DFT results

Q: What does DD-RSH-CAM give for Ag on Si's site in 3C-SiC (F-43m) (remark: this charge state isn't settled)?
A: The Ag–C nearest-neighbour bond length for charge +2 is 2.13 Å and the Δr(Ag) from the lattice site, q = +2 is 0.01 Å.